First-principles data

| Formula | Case | Method | Remark | Isotropic ¹⁷⁷Hf hyperfine coupling a [MHz] | Axial ¹⁷⁷Hf hyperfine coupling b (A∥ = a + 2b) [MHz] |
|---|---|---|---|---|---|
| ferroelectric orthorhombic hafnium oxide | Sr replacing Hf adjacent to Y replacing Hf (Sr_Hf–Y_Hf), charge 0, spin 1/2, about C1 symmetry, nucleus: Hf with 7 O at 2.02 to 2.25 Å, 4.39 Å from the atom with the most spin | PBEsol on HSE06 geometries | a lower, rearranged state exists; the electron may be partly the host's own; the isotropic part lacks core polarization | 2.33 | 3.01 |